First-principles data

decomposition of adsorbed Ru(C₂H₅)F₄ to adsorbed RuF₄ and adsorbed C₂H₅ on Al/Ru-terminated RuAl(110)
functional: rev-vdW-DF2
remark: this method missed its lab check; only an estimate, as no saddle converged
Ea from the adsorbed reactant: 1.34 eV

surface reaction SiH₂Cl₂(ads) → SiHCl₂(ads) + H(ads) on Co/Si-terminated CoSi(100) initially covered with 8.5 Cl adatoms per nm², surface cell area 1.17 nm²
functional: harmonic transition-state theory on optB88-vdW//rev-vdW-DF2
remark: the same calculation in rev-vdW-DF2 missed its lab check on clean surfaces' barriers; the surface itself rearranges; it may split as it lands; getting through the layer probably has a higher barrier
log10(k1/s⁻¹), forward step, T = 200 °C: -0.8
log10(k1/s⁻¹), forward step, T = 300 °C: 1.4
log10(k1/s⁻¹), forward step, T = 400 °C: 2.9

wurtzite AlN, (Sc_Al + V_N) complex, charge 0, spin 1/2, about Cs symmetry, nucleus: N with 4 Al at 1.87 to 1.89 Å, 3.62 Å from the atom with the most spin, mean of 2 alike
functional: hybrid DFT (HSE06)
¹⁴N A-tensor eigenvalue of smallest magnitude: 17.5 MHz
principal component of A(¹⁴N) with the second-largest magnitude: 17.7 MHz
largest-magnitude principal component of the nitrogen-14 hyperfine interaction: 24.6 MHz
core-polarization correction to the ¹⁴N Fermi-contact hyperfine coupling: -1.93 MHz

Si₃N₄(0001) (β phase) covered by NH₂ at 6.0 per nm² and NH at 6.0 per nm², etch step (*N)SiF3 + HF(g) + HF(g) → *NH + HF(g) + SiF4(g) (HF breaking the last Si-N back bond, with a second HF as the proton's relay; once the site has reacted with 2 HF; the site also has a dative bond), 1.50 nm² surface cell
functional: ωB97M-V//r²SCAN+rVV10 with a CCSD(T) cluster correction
remark: r2SCAN+rVV10 missed its lab check on barriers; a higher saddle may lie on the way; a lower path may exist; the reference surface relaxed to a lower form; the saddle covers only a later part of the step
TS energy relative to separated reactants: 0.62 eV